plasma-free ALD of iridium on (211)-oriented iridium using cyclopentadienyliridium dicarbonyl and then H₂O, doses: 10 Pa for 2 s then 100 Pa for 10 s, with 5 s purges / a mean-field microkinetic model on optB88-vdW//rev-vdW-DF2 (worse than guessing on published processes) (remark: this model missed its lab check; every site acts as a step edge in the model; the precursor already loosens a ligand as it lands; the model has no sink for the precursor's carbon, so any that stays limits growth; self-limited growth) / net Ir GPC at 300 °C: 13 atoms/nm² / net Ir GPC at 400 °C: 12 atoms/nm²